Simulation summary

Compound; Symmetry; Theory; Imaginary part of the interband dielectric function at 3 eV; Imaginary part of the interband dielectric function at 5 eV
trigonal Pd2CuGa6; P-3m1, No. 164; DFT-r2SCAN; 12; 4.3